Simulation summary

AuInTe2 (space group R3m), (11-20) surface, 6.9 Å film | DFT (PBE) | surface formation energy 0.2 J/m²
Li2AgP (space group P63/mmc), (0001) surface, 19.0 Å film | DFT (PBEsol) | surface formation energy 0.5 J/m²
(0 1 0)-oriented ordered AlP₀.₅As₀.₂₅Sb₀.₂₅ surface (space group No. 8), 6.1-Å-thick slab | PBE+D4 (remark: doubtful: it includes the strain energy of another functional's geometry) | surface formation energy 1.0 J/m²
(1 0 0)-oriented Ga₃AsSb₂ surface (space group No. 119), 8.4-Å-thick slab | AM05 (remark: doubtful: it includes the strain energy of another functional's geometry) | surface formation energy 0.5 J/m²